{"compound": "In₆C₃Te₂S", "space_group": "No. 8", "method": "r2SCAN+D3(BJ)", "remark": "doubtful: it includes the strain energy of another functional's geometry", "energy of mixing ΔE_mix (reference states: In₂CTe and In₂CS, both in space group R3m) [meV atom⁻¹]": 5.273}